Calculated properties

SiCl3F adsorbed on Si-terminated NiSi2(111) was studied in rev-vdW-DF2, where its length of the F–Si bond in the adsorbed state equals 1.59 Å and its length of the Si–Cl bond in the adsorbed state equals 2.03 Å.
Within r2SCAN meta-GGA, H_i in low-density a-InGaZnO$_4$ (ρ = 5.24 g/cm³) (charge -1, with H bonded to Ga at 1.56 Å, Zn at 2.13 Å, and 2.55 Å from the nearest O) (remark: a learned potential made the glass; this method's wavenumbers just missed their lab check) is found to have a highest harmonic wavenumber of H of 1919 1/cm and a Bader charge of H of -0.43 e.
Within r2SCAN meta-GGA, substitutional P on the Si site in zircon-type hafnium silicate (net spin 1 μB at charge -2 and 0 μB at charge -3) (remark: one charge is never the lowest (negative U); it has rearranged away from the named sites) is found to have a generalised configuration coordinate offset ΔQ between the -2 and -3 charge states of 9.10 amu^½ Å and a largest atomic displacement between the -2 and -3 charge states of 1.07 Å.
Ta on Zr's site in ZrO2 [Pca21] was studied in r2SCAN meta-GGA (remark: the spin is unsure), where its number of unpaired electrons in the +1 charge state equals 0.0, its number of unpaired electrons in the 0 charge state equals 1, its number of unpaired electrons in the -1 charge state equals 2, its local magnetic moment on the Ta atom in charge state 0, within its PAW sphere equals 0.57 μB and its local magnetic moment on the Ta atom in charge state -1, within its PAW sphere equals 1.09 μB.